r2SCAN+rVV10 predicts that a TiN(001)/P4mm-PbZr0.5Ti0.5O3(001)/TiN(001) capacitor under short-circuit boundary conditions (16 cation planes thick, ending in (Zr,Ti)O2 below and PbO above, ordered alloy, rock-salt TiN strained to fit the film, abrupt single-domain model, at the bottom electrode) (remark: this method missed its lab check; the electrode is strained by up to 5.5%; sensitive to spin; carriers spilled into the film in r2SCAN+rVV10, so barriers and fields reflect a pinned band edge, not the interface; includes any change in the interface's bonding) has an effective screening length of 0.033 Å.